Q: What does r2SCAN give for a neutral O interstitial in N$_6$NbTi$_4$Zr (P3m1) (vs. pure elements, 48 atoms/cell)?
A: The formation energy is 1.0 eV.

Task: estimate the HSE12s result for the (010) facet of imiterite (Ag$_2$HgS$_2$) (15.7 Å slab) (remark: doubtful: it includes the strain energy of another functional's geometry).
Answer: surface energy 0.4 J/m2

Q: What does PBEsol give for a (10$\bar{1}$0)-oriented NiSiTi surface (P$\bar{6}$2m) (20.9 Å slab)?
A: The density of states within about 0.2 eV of the Fermi level is 0.741 states/eV per atom.

Q: What does HSE06 give for a (010)-oriented Fe$_6$Ni$_5$Pd surface (Cmmm) (5.3 Å slab)?
A: The net magnetic moment is 2.0 μB/atom.

Task: estimate the r²SCAN+D3(BJ) result for Se$_7$TaTeW$_3$ (P3m1).
Answer: formation energy -0.6 eV/atom

Q: What does SevenNet-l3i5 (machine-learned potential) give for FeMnV$_6$Zr (Cm)?
A: The formation energy is -0.1 eV/atom.

Task: estimate the r2SCAN result for a (100)-oriented Cu$_2$Pd$_5$Sb surface (I4/mmm) (6.1 Å slab).
Answer: work function 4.7 eV

Q: What does r²SCAN+SOC give for neutral antisite Sc on the Pt sublattice in Pt$_2$ScZn (P6$_3$/mmc) (32-atom supercell)?
A: The density of states within about 0.4 eV of the Fermi level is 0.433 states/eV per atom.

Q: What does PBEsol give for a (001)-oriented Co$_2$Ir$_3$Ru$_2$ surface (C2/m) (15.6 Å slab)?
A: The density of states within about 0.2 eV of the Fermi level is 1.338 states/eV per atom, the spin polarisation near the Fermi level is -11.35 % and the largest spin moment on one atom is 1.511 μB.

Q: What does PBEsol give for a (11$\bar{2}$0)-oriented ordered ZrZnGa$_{0.5}$Al$_{0.5}$ surface (P$\bar{6}$m2) (4.3 Å slab)?
A: The work function is 4.4 eV.

Q: What does PBEsol+SOC give for GaGdPd$_2$Si$_2$ (Cmmm)?
A: The net magnetic moment is 1.1 μB/atom.

Q: What does SevenNet-0 (machine-learned potential) give for Al$_4$Ca$_2$Pd$_3$Pt$_3$ (Cmmm) (remark: doubtful: the cell and its end members may not have kept one structure)?
A: The energy of mixing from CaPt3Al2 and CaPd3Al2 in the P6/mmm structure is -11.85 meV/atom.

Q: What does LDA give for a (110)-oriented AlCa$_3$Mg$_2$ surface (P4/mmm) (10.8 Å slab) (remark: doubtful: it includes the strain energy of another functional's geometry)?
A: The surface energy is 0.7 J/m2.

Q: What does HISS give for Nb substituting for Sc in MgSc2Si2 (P4/mbm) (1 in 12)?
A: The density of states within about 0.4 eV of the Fermi level is 0.245 states/eV per atom.

Q: What does r²SCAN+D3(BJ) give for InGa3TeSe3 (Cm)?
A: The mean electron effective mass is 0.15 m_e.

Q: What does r²SCAN+D3(BJ) give for a (100)-oriented ordered Cd$_{0.6}$Zn$_{0.4}$S surface (Imm2) (5.9 Å slab)?
A: The ionization energy is 6.1 eV.

Q: What does PBEsol give for the (110) surface of VCo4Al5 (P4/mmm) (7.9 Å film)?
A: The surface energy is 2.3 J/m2.

Task: estimate the MACE-MPA-0 (machine-learned potential) result for Ti5O2 (C2/c).
Answer: formation energy -1.6 eV/atom

Q: What does PBEsol give for RuYZn$_4$ (F$\bar{4}$3m)?
A: The density of states within about 0.4 eV of the Fermi level is 0.550 states/eV per atom.

Task: estimate the HSE03 result for a (110)-oriented Al$_5$In surface (P4/mmm) (4.2 Å slab).
Answer: work function 4.3 eV

Task: estimate the PBEsol result for the (101) surface of Fe2IrAl3 (P4/mmm) (11.0 Å film).
Answer: surface energy 2.7 J/m2

Task: estimate the TASK result for a 2D slab of GeO (Pmn2$_1$) (layer count 4).
Answer: ionization energy 5.2 eV

Q: What does rVV10 give for an Al-for-Hf substitution (10-fold site) in Hf$_3$Te$_2$ (I4/mmm) (x_Al = 6.67%)?
A: The density of states within about 0.4 eV of the Fermi level is 0.604 states/eV per atom.

Task: estimate the PET-MAD-S 1.6 (machine-learned potential) result for the (101) surface of La5In3 (I4/mcm) (13.8 Å film).
Answer: surface energy 0.8 J/m2

Task: estimate the r2SCAN result for a (110)-oriented As$_3$Sc$_2$Ti surface (I4/mmm) (5.3 Å slab).
Answer: surface energy 0.7 J/m2

Q: What does PBEsol give for a C-for-N substitution in NW$_2$ (P6$_3$/mmc) (1-in-8 replacement)?
A: The substitution energy is 0.9 eV.

Task: estimate the HSE06 result for a (110)-oriented HfO$_2$ surface (C2/m) (8.9 Å slab).
Answer: calculated band gap 6.2 eV
Experiment gives bulk HfO2 (phase not stated) a band gap of 5.8 eV (approximate).

Task: estimate the PBEsol result for a (100)-oriented AsGa$_3$NP surface (Imm2) (3.7 Å slab).
Answer: ionization energy 4.7 eV

Task: estimate the r²SCAN+rVV10 result for O substituting for N (site 4 of 6) in TiVW4N6 (Pm) (1 in 12).
Answer: substitution energy -0.1 eV

Q: What does PBEsol give for a Co-for-Cu substitution (next to 8 Al and 4 Pt) in Al$_3$Cu$_2$Pt$_3$ (P4mm) (1-in-8 replacement) (remark: doubtful)?
A: The substitution energy is -0.5 eV.

Task: estimate the r2SCAN result for a (001)-oriented CuSeTe surface (P2$_1$3) (9.4 Å slab).
Answer: work function 5.2 eV

Q: What does HSE06 give for a Fe-for-Si substitution (next to 8 Mo and 2 Si) in Mo$_5$Si$_3$ (C2/c) (1-in-12 replacement)?
A: The substitution energy is 2.7 eV.